Computed values

Formula  Space group  System  Method  VBM depth below vacuum [eV]
chalcopyrite silver gallium telluride  -  (110) surface plane  r²SCAN+rVV10  5.4
Y2O4  No. 12  (11-1) surface plane  r2SCAN  5.3
pyrite-type ruthenium ditelluride  -  (100) surface plane  r2SCAN  5.0
Rh2CaO4  No. 62  (100) surface plane  r²SCAN+rVV10  2.4
GaScCa2O5  No. 46  (010) surface plane  r2SCAN  6.1
MgBeSe2  Pna21  (110) surface  r2SCAN  6.6
Al6Mg4O12S  No. 217  (110) surface plane  r2SCAN  5.7
triclinic perovskite bismuth nickelate  -  (112) surface plane  r²SCAN+U+rVV10  6.3
HgAg2SI2  No. 36  (310) surface plane  r²SCAN+rVV10  6.1
ordered Hg0.5Cd0.5O  No. 166  (01-12) surface plane  r2SCAN  5.3
ordered Hf0.5Ti0.5O2  No. 2  (001) surface plane  r2SCAN  8.1
strontium orthosilicate  No. 62  (301) surface plane  r2SCAN  4.8
InCu16La7O32  No. 5  (100) surface plane  r2SCAN  4.6
lithium thiogallate  No. 33  (010) surface plane  r²SCAN+rVV10  6.6
raspite (PbWO4)  P21/c  (001) surface  r2SCAN  6.7
GeC6P2H18Cl4  No. 14  (100) surface plane  r²SCAN+rVV10  6.3